Simulation summary

## Ti(C2H4)I3 on Al-terminated gamma-TiAl(110)
rev-vdW-DF2 results
remark: some starts fell apart, so it may be short-lived
minimum adsorbate–surface Ti–Al distance: 2.70 Å
shortest bond from adsorbate Ti to surface Ti: 2.77 Å
minimum adsorbate–surface C–Al distance: 2.05 Å
minimum adsorbate–surface I–Al distance: 2.71 Å
r(Ti–C) within the adsorbate: 2.39 Å
intramolecular C–C bond length of the adsorbed species: 1.53 Å